Simulation summary

With DFT-r2SCAN, we obtain for Ti<sub>2</sub>RhPtCu<sub>2</sub>Al<sub>2</sub> [P-4m2] an interband ε2 (3 eV) of 12 and an interband ε2 (5 eV) of 12. With r2SCAN+U, we obtain for CrSnRuO<sub>6</sub> [P4<sub>2</sub>nm] a magnetic moment of 0.00 μB/atom. Calculations on Ba<sub>2</sub>Mn<sub>3</sub>O<sub>8</sub> [C2/m] with DFT-HSE06 yield a computed least direct gap of 3.16 eV. Calculations on In3PTe3 [Pmn21] with r2SCAN+rVV10 yield an electron effective mass of 0.11 m_e. Calculations on orthorhombic Cs2InSb2Sr [Ibam] with r2SCAN+rVV10 yield a band centre from the Fermi level (filled shells, Sb 5s) of -9.17 eV, an electrons per atom (filled shells, Sb 5p) of 4.3 and a band centre from the Fermi level (filled shells, Sb 5p) of -2.18 eV. Calculations on C10H10ClNO3 [P21] with r2SCAN+rVV10 yield an electrons per atom (filled shells, C 2p) of 2.6, a band centre from the valence band top (filled shells, C 2p) of -5.37 eV, an electrons per atom (filled shells, H 1s) of 0.7, a band centre from the valence band top (filled shells, H 1s) of -5.79 eV, an electrons per atom (filled shells, O 2p) of 4.5 and a band centre from the valence band top (filled shells, O 2p) of -4.02 eV. Calculations on La<sub>4</sub>Ir<sub>3</sub>Pd [Pmm2] with DFT-r2SCAN yield a computed band gap of 0.00 eV. Calculations on YBiO<sub>4</sub> [P2<sub>1</sub>/c] with DFT-r2SCAN yield an electron effective mass of 0.47 m_e. With r2SCAN+rVV10, we obtain for RbCaSnCl5 [C2/c] a nearest neighbours (Sn–Cl) of 2.61 Å, a nearest neighbours (Ca–Cl) of 2.73 Å and a nearest neighbours (Rb–Cl) of 3.27 Å. Calculations on RbVO(P<sub>2</sub>O<sub>7</sub>) [P2<sub>1</sub>/c] with DFT-r2SCAN yield an elastic constant (C46) of -3.3 GPa. Calculations on Rh<sub>2</sub>(SO<sub>4</sub>)<sub>3</sub> [R-3] with DFT-HSE06 yield a computed least direct gap of 3.66 eV and a computed band gap with spin-orbit coupling of 3.62 eV. With DFT-r2SCAN, we obtain for Ni<sub>2</sub>RhZnC [P4/mmm] a colour CIELAB (L*) of 75, a colour CIELAB (a*) of 1, a colour CIELAB (b*) of -1 and a colour CIELAB (C*) of 2.